Simulation summary

monoclinic hafnium(IV) oxide, substitutional Si on the Hf site paired with substitutional S on the O site, charge -1, spin 1/2, on the O site with 4 Hf at a mean 2.20 Å, about C1 symmetry, nucleus: O with 3 Hf at 2.04 to 2.18 Å, 4.84 Å from the atom with the most spin by HSE06 (remark: this charge is never the stable one) -> isotropic hyperfine parameter a for ¹⁷O -10.5 MHz, axial component of the ¹⁷O hyperfine tensor, (A∥ − A_iso)/2 -2.60 MHz, ¹⁷O CQ 1.06 MHz, asymmetry parameter η 0.59, local spin population from Voronoi analysis 0.026 electrons, net s-electron spin within the atom's projector augmented-wave sphere 0.001 electrons
AbC CbA-stacked ZrSSe/SnSe2 heterobilayer with ZrSSe on top, ordered S-Zr-Se from the bottom, stacking written from the bottom layer up, anion sites capitalized, lattice mismatch fully accommodated by strain by optB86b-vdW (remark: not checked against measurements) -> electrostatic potential offset between vacuum plateaus (top minus bottom) -128.2 mV
gaseous SnH2(py), name: dihydrido(pyridine)tin by binary-encounter-Bethe (BEB) theory on G0W0 levels//ωB97X-D3(BJ) (remark: not checked against measurements) -> electron collisional ionisation rate coefficient in a Maxwellian plasma with kT_e = 2 eV 1.6e-15 m³/s, electron collisional ionisation rate coefficient in a Maxwellian plasma with kT_e = 3 eV 8.4e-15 m³/s, electron collisional ionisation rate coefficient in a Maxwellian plasma with kT_e = 5 eV 3.9e-14 m³/s, electron collisional ionisation rate coefficient in a Maxwellian plasma with kT_e = 10 eV 1.6e-13 m³/s
Hacac* → acac* + H* on the Rh(100) surface, Hacac: acetylacetone (enol), acac: acetylacetonate by RPBE//rev-vdW-DF2 (remark: not checked against measurements) -> ΔE_rxn (species adsorbed separately) -0.01 eV
In-Ga-Zn oxide (amorphous, 3:2:1 metal atomic ratio), O atom (bonded to 2 In and 1 Ga; to 3 In and 1 Ga without the defect; 2.51 Å from the defect) at an O vacancy holding one H (charge -1; as H on metal; the missing O was bonded to 1 In, 1 Ga and 1 Zn; nearest metals In at 1.9 Å, Ga at 2.0 Å, Zn at 2.4 Å, In at 2.5 Å and Ga at 3.0 Å) by r2SCAN (remark: such values missed their lab check; a learned potential made the glass; it may ionize in a larger cell; metals trap two of the electrons, and in HSE06 such forms are almost never as stable as charge +1; includes a lasting rearrangement of the glass) -> electric quadrupole coupling constant C_Q of the O-17 nucleus 2.73 MHz, electric field gradient asymmetry parameter 0.32
amorphous indium gallium oxide with an atomic In:Ga ratio of 1:5, O atom (bonded to 1 In and 2 Ga; 2.88 Å from the defect) at an O vacancy (charge 0; the missing O was bonded to 1 In and 2 Ga; nearest metals Ga at 1.4 Å, In at 1.7 Å, Ga at 2.6 Å, Ga at 3.5 Å and Ga at 3.5 Å) by HSE06 on r²SCAN geometries (remark: such values missed their lab check; a learned potential made the glass; includes a lasting rearrangement of the glass) -> electric quadrupole coupling constant C_Q of the O-17 nucleus 5.46 MHz
bare, unpassivated (110) In0.5Ga0.5As, surface As atom (bonded to Ga and In, and to N of the adsorbate; 1.2 Å above the adsorbate-free surface's top heavy atom) beside reacted NF3 (split into F2N (on As) and F (on Ga and In)), 0.69 nm⁻² coverage by r²SCAN ΔSCF on r²SCAN+rVV10 geometries (remark: its lab check passed, but had no case like this; the alloy is an ordered stand-in; its calibration, in a metal, may not carry over; other products may be lower) -> As 3d5/2 core-level binding energy (CLBE, from the surface's pre-adsorption vacuum level, aligned to one measured peak) 46.03 eV
polar o-ZrO2 with 6.25% of the cations replaced by Ba and 3.12% of the O sites left vacant as compensation, (001) film with εxx = εyy = -2% in the film plane, one Zr30Ba2O62 SQS supercell, homogeneous reversal via space group Pbcm, O atoms traversing the cation planes by LDA (remark: the same calculation in r2SCAN+rVV10 missed its lab check; real films switch at far lower fields) -> intrinsic switching field from the maximum slope of the energy path, forward 17.8 MV/cm, Ec (intrinsic, max. path slope, backward) 15.6 MV/cm
h-boron nitride (space group #194), B antisite on the N site paired with substitutional Al on the B site, at the measured lattice, charge -1, spin 1/2, about Cs symmetry, nucleus: N with 3 B at 1.46 to 1.59 Å and 1 Al at 2.05 Å, 2.86 Å from the atom with the most spin by r²SCAN on HSE06 geometries -> ¹⁴N NQCC -0.49 MHz, local spin population from Voronoi analysis 0.004 electrons
(CH3)3CNH2* dissociation to CH3C(CH2)(CH3)NH2* + H* on C6H6/Mo(110) with 1.7 C6H6 species/nm², lateral cell area: 1.75 nm² by harmonic transition-state theory on rev-vdW-DF2 (remark: this method missed its lab check on clean surfaces' barriers; any barrier to entering the layer is left out; may be too fast, as any rise to the separated fragments isn't counted) -> log10 of the reactive sticking coefficient at 300 °C, neglecting site blocking by the layer 0.0
ScF3(100) (6-fold coordinated site), reaction Sc* + CO(g) → Sc(CO)* at a top Sc atom (originally bonded to 6 F), A = 1.62 nm² per surface cell by r²SCAN+rVV10 (remark: not checked against measurements; a state may be metastable) -> reaction energy of the ligand's uptake -0.37 eV
gas-phase ligand exchange MoH2(EtCp)2 + Al(CH3)3 → MoH(EtCp)2(CH3) + AlH(CH3)2 by transition-state theory with Eckart tunneling on PW6B95-D3(BJ)//ωB97X-D3(BJ) (remark: not checked against measurements) -> log10 k at 100 °C (high-pressure limit, k in cm³ molecule⁻¹ s⁻¹) -34.2, log10 k at 200 °C (high-pressure limit, k in cm³ molecule⁻¹ s⁻¹) -30.4, log10 k at 300 °C (high-pressure limit, k in cm³ molecule⁻¹ s⁻¹) -27.8, log10 k at 400 °C (high-pressure limit, k in cm³ molecule⁻¹ s⁻¹) -25.9